| Crystal | Case | Functional | Remark | Result |
|---|---|---|---|---|
| hydrogenated amorphous carbon (a-C:H, 36 at.% H, C<sub>96</sub>H<sub>54</sub> cell) | one Xe atom | r²SCAN on r²SCAN+rVV10 geometries | not checked against measurements; the glass is a bond-switching model; in some cells the gas is partly an ion, which semilocal DFT favours | energy barrier for permeation from the gas phase to the highest saddle point on the most favourable path through the glass, median across 5 simulation cells 4.68 eV; median diffusion barrier over 5 cells (highest point on the lowest-barrier path through the glass, relative to the lowest-energy site) 4.02 eV |
| amorphous Si<sub>36</sub>O<sub>75</sub>H<sub>6</sub> cell representing SiO<sub>2</sub> with one OH per six silicon atoms | one Kr atom, bottleneck of one cell, d(center–nearest atom) = 0.87 Å in the unperturbed host, guest–host d<sub>min</sub> = 2.74 Å for Kr···H | r²SCAN on r²SCAN+rVV10 geometries | not checked against measurements; the glass is a bond-switching model | overall permeation barrier along the optimal minimum-energy path (MEP) through the glass, referenced to the isolated gas species 1.28 eV; E<sub>a</sub> for diffusion (highest transition state on the easiest route through the glass vs. the most stable site) 1.23 eV |
| B/P co-doped amorphous silica (3 B and 2 P per 14 Si, Si<sub>28</sub>B<sub>6</sub>P<sub>4</sub>O<sub>75</sub> supercell) | one H2 molecule, at the bottleneck of one simulation cell, in a ring of 4 Si, 1 B, 2 P and 7 O atoms, centered 1.96 Å from the nearest atom of the unperturbed glass, shortest contact H–O 2.35 Å | r²SCAN+rVV10 | not checked against measurements; the glass is a bond-switching model | overall permeation barrier along the optimal minimum-energy path (MEP) through the glass, referenced to the isolated gas species 0.49 eV; E<sub>a</sub> for diffusion (highest transition state on the easiest route through the glass vs. the most stable site) 0.62 eV; ΔE<sub>ZPE</sub> for the barrier to permeation 0.13 eV |
| porous OSG low-k dielectric (SiCOH) with Si:CH3 = 3:2 (represented by Si<sub>27</sub>C<sub>18</sub>O<sub>45</sub>H<sub>54</sub>) | one Kr atom, bottleneck of one cell, d(center–nearest atom) = 2.64 Å in the unperturbed host, guest–host d<sub>min</sub> = 2.87 Å for Kr···H | rev-vdW-DF2 on r²SCAN+rVV10 geometries | not checked against measurements; the glass is a bond-switching model; a lower path may be missing; the top is approximate, as no saddle converged | overall permeation barrier along the optimal minimum-energy path (MEP) through the glass, referenced to the isolated gas species -0.11 eV; E<sub>a</sub> for diffusion (highest transition state on the easiest route through the glass vs. the most stable site) 0.11 eV |
| densified amorphous SiO2 | one Ar atom, at one cell's bottleneck, in a ring of 8 Si and 8 O atoms, centred 1.71 Å from the nearest atom of the undisturbed glass, closest contact Ar to O 2.52 Å | PBE0-D3(BJ) on r²SCAN+rVV10 geometries | not checked against measurements; the glass is a bond-switching model | overall permeation barrier along the optimal minimum-energy path (MEP) through the glass, referenced to the isolated gas species 2.09 eV; E<sub>a</sub> for diffusion (highest transition state on the easiest route through the glass vs. the most stable site) 2.16 eV |
| hydrogenated amorphous silicon carbide (SiC:H) with 42% H (modelled as Si40C44H60) | one N2 molecule, at one cell's bottleneck, in a ring of 9 Si and 9 C atoms, centred 1.45 Å from the nearest atom of the undisturbed glass, closest contact N to H 1.95 Å | rev-vdW-DF2 on r²SCAN+rVV10 geometries | not checked against measurements; the glass is a bond-switching model | overall permeation barrier along the optimal minimum-energy path (MEP) through the glass, referenced to the isolated gas species 2.09 eV; E<sub>a</sub> for diffusion (highest transition state on the easiest route through the glass vs. the most stable site) 2.00 eV |
| H-free a-SiO_xC_y with 9 at.% C (cell composition Si<sub>42</sub>C<sub>10</sub>O<sub>64</sub>) | one NH3 molecule, at one supercell's bottleneck, ringed by 9 Si and 9 O atoms and centred 2.38 Å from the nearest atom of the empty host, with a closest H–O contact of 2.22 Å | r²SCAN+rVV10 | not checked against measurements; the glass is a bond-switching model; for the intact gas, which may also react with the glass | overall permeation barrier along the optimal minimum-energy path (MEP) through the glass, referenced to the isolated gas species 0.23 eV; E<sub>a</sub> for diffusion (highest transition state on the easiest route through the glass vs. the most stable site) 1.52 eV; ΔE<sub>ZPE</sub> for the barrier to permeation 0.10 eV |
| hydrogenated amorphous silicon carbonitride (SiCN:H) with 21% H (modelled as Si46N32C26H28) | one Xe atom, at one cell's bottleneck, in a ring of 10 Si, 5 C and 5 N atoms, centred 1.66 Å from the nearest atom of the undisturbed glass, closest contact Xe to H 2.37 Å | r²SCAN on r²SCAN+rVV10 geometries | not checked against measurements; the glass is a bond-switching model; counted from a lower form of the glass | overall permeation barrier along the optimal minimum-energy path (MEP) through the glass, referenced to the isolated gas species 4.34 eV; E<sub>a</sub> for diffusion (highest transition state on the easiest route through the glass vs. the most stable site) 4.29 eV |
| amorphous SiOCN containing 11 atomic percent hydrogen (modeled as Si<sub>40</sub>O<sub>40</sub>N<sub>18</sub>C<sub>10</sub>H<sub>14</sub>) | one Kr atom, at the migration bottleneck of one glass model, inside a ring with 7 Si, 2 N and 5 O members, centred 1.83 Å from the nearest atom before gas insertion, tightest contact 2.57 Å from guest Kr to host O | r²SCAN on r²SCAN+rVV10 geometries | not checked against measurements; the glass is a bond-switching model | overall permeation barrier along the optimal minimum-energy path (MEP) through the glass, referenced to the isolated gas species 3.76 eV; E<sub>a</sub> for diffusion (highest transition state on the easiest route through the glass vs. the most stable site) 3.87 eV |
| organosilicate glass (SiCOH) with one methyl group to three Si (modelled as Si30C10O55H30) | one He atom, at one cell's bottleneck, in a ring of 9 Si and 9 O atoms, centred 2.13 Å from the nearest atom of the undisturbed glass, closest contact He to H 2.21 Å | r²SCAN+rVV10 | not checked against measurements; the glass is a bond-switching model; the top is approximate, as no saddle converged | overall permeation barrier along the optimal minimum-energy path (MEP) through the glass, referenced to the isolated gas species 0.06 eV; E<sub>a</sub> for diffusion (highest transition state on the easiest route through the glass vs. the most stable site) 0.09 eV; ΔE<sub>ZPE</sub> for the barrier to permeation 0.03 eV |
| amorphous Si4O5N2 | one CO2 molecule, at one cell's bottleneck, in a ring of 6 Si, 1 N and 5 O atoms, centred 1.97 Å from the nearest atom of the undisturbed glass, closest contact C to O 2.43 Å | r²SCAN+rVV10 | not checked against measurements; a learned potential made the glass; for the intact gas, which may also react with the glass | overall permeation barrier along the optimal minimum-energy path (MEP) through the glass, referenced to the isolated gas species 1.39 eV; E<sub>a</sub> for diffusion (highest transition state on the easiest route through the glass vs. the most stable site) 1.93 eV; ΔE<sub>ZPE</sub> for the barrier to permeation 0.05 eV |
| organosilicate glass (SiCOH) with CH2 as a quarter of its bridges (modelled as Si32C16O48H32) | one CO2 molecule, at one cell's bottleneck, in a ring of 8 Si and 8 O atoms, centred 2.13 Å from the nearest atom of the undisturbed glass, closest contact O to H 2.10 Å | r²SCAN+rVV10 | not checked against measurements; the glass is a bond-switching model | overall permeation barrier along the optimal minimum-energy path (MEP) through the glass, referenced to the isolated gas species 0.06 eV; E<sub>a</sub> for diffusion (highest transition state on the easiest route through the glass vs. the most stable site) 0.47 eV; ΔE<sub>ZPE</sub> for the barrier to permeation 0.03 eV |